Crystal  Space group  Functional  Refractive index at 589 nm with excitons
KHS  P2_1/m  HSE06+BSE  1.949